Task: estimate the r2SCAN+rVV10 result for SiMe3(NMe2) adsorbed on aminated monoclinic HfO2(001), with 3.8 bridging NH2 and 3.8 bridging OH per nm² (intact molecule, surface coverage 0.95 nm^-2) (remark: the surface is metastable, as it has a lower form).
Answer: q_ads (Bader, net) 0.01 e and adsorption-induced vacuum level shift -0.22 eV

Task: estimate the r2SCAN+rVV10 result for RuCp2 adsorbed on bare Cu(111) (coverage 1.14 per nm², intact).
Answer: q_ads (Bader, net) 0.03 e and adsorption-induced work function change -1.07 eV

Task: estimate the rev-vdW-DF2 result for Ru(CH2CHCCH2)(PhEt) adsorbed on Ru(10-15) (PhEt: ethylbenzene) (remark: some starts fell apart, so it may be short-lived).
Answer: total net Bader charge summed over the adsorbate atoms -0.79 e, work function shift on adsorption at 1 adsorbate per 1.69 nm² -0.86 eV and ω_max of the adsorbate (harmonic) 3089 cm⁻¹

Q: What does rev-vdW-DF2 give for Ir(Me-amd)(CO) adsorbed on Ir(111) (Me-amd: N,N'-dimethylacetamidinate)?
A: The total net Bader charge summed over the adsorbate atoms is -0.29 e, the work function shift on adsorption at 1 adsorbate per 1.03 nm² is -1.54 eV and the ω_max of the adsorbate (harmonic) is 3058 cm⁻¹.

Q: What does rev-vdW-DF2 give for SiCl₂I* on Si-terminated t-MoSi₂(112) (remark: some starts fell apart, so it may be short-lived)?
A: The total net Bader charge summed over the adsorbate atoms is -0.29 e, the work function shift on adsorption at 1 adsorbate per 1.24 nm² is 0.39 eV and the ω_max of the adsorbate (harmonic) is 528 cm⁻¹.

Task: estimate the rev-vdW-DF2 result for CNH adsorbed on Rh(111).
Answer: total net Bader charge summed over the adsorbate atoms -0.27 e, work function shift on adsorption at 1 adsorbate per 1.01 nm² -0.21 eV and ω_max of the adsorbate (harmonic) 3422 cm⁻¹

Q: What does rev-vdW-DF2 give for MoHCp(CO) adsorbed on Mo(110)?
A: The total net Bader charge summed over the adsorbate atoms is -1.17 e, the work function shift on adsorption at 1 adsorbate per 1.12 nm² is -0.59 eV and the ω_max of the adsorbate (harmonic) is 3156 cm⁻¹.

Q: What does rev-vdW-DF2 give for Ti(N(CH3)2)2(NH2)Cp adsorbed on N/Ti-terminated TiN(100) (remark: some starts fell apart, so it may be short-lived)?
A: The total net Bader charge summed over the adsorbate atoms is -0.71 e, the work function shift on adsorption at 1 adsorbate per 1.34 nm² is 0.13 eV and the ω_max of the adsorbate (harmonic) is 3470 cm⁻¹.